First-principles data

Q: What does DFT (r2SCAN) give for Tl4ZrO4 [P-1]?
A: The mh* along the heaviest direction is 5.87 m0, the VB1–VB2 splitting at the VBM is 0.41 eV, the minimum energy spacing between the highest and second-highest valence bands near the band edge is 0.10 eV and the energy separation between the VBM and the opposite-spin valence band edge is 0.00 eV.

Q: What does DFT (r2SCAN) give for SrCu2GeSe4 [Ama2]?
A: The mh* along the heaviest direction is 3.90 m0, the VB1–VB2 splitting at the VBM is 0.42 eV, the minimum energy spacing between the highest and second-highest valence bands near the band edge is 0.24 eV and the energy separation between the VBM and the opposite-spin valence band edge is 0.00 eV.

Q: What does DFT (r2SCAN) give for Ca7Ag16CdTe16 [No. 10]?
A: The mh* along the heaviest direction is 0.70 m0, the VB1–VB2 splitting at the VBM is 0.01 eV, the minimum energy spacing between the highest and second-highest valence bands near the band edge is 0.00 eV and the energy separation between the VBM and the opposite-spin valence band edge is 0.00 eV.

Task: estimate the r²SCAN+rVV10 result for SiBAsO6 [No. 4] (remark: or more).
Answer: mh* along the heaviest direction 50 m0

Q: What does DFT (r2SCAN) give for Cs3AuI2 [No. 164]?
A: The mh* along the heaviest direction is 3.95 m0, the VB1–VB2 splitting at the VBM is 0.80 eV, the minimum energy spacing between the highest and second-highest valence bands near the band edge is 0.62 eV and the energy separation between the VBM and the opposite-spin valence band edge is 0.00 eV.

Task: estimate the r²SCAN+rVV10 result for Ag3InF6 [No. 163] (remark: or more).
Answer: mh* along the heaviest direction 50 m0

Task: estimate the r²SCAN+rVV10 result for RbKNa2Bi2Si2O7(CO3)2 [No. 3] (remark: or more).
Answer: mh* along the heaviest direction 50 m0

Task: estimate the DFT (r2SCAN) result for Ag31SbO16N16S8 [No. 1].
Answer: mh* along the heaviest direction 24.13 m0, VB1–VB2 splitting at the VBM 0.70 eV, minimum energy spacing between the highest and second-highest valence bands near the band edge 0.44 eV and energy separation between the VBM and the opposite-spin valence band edge 0.00 eV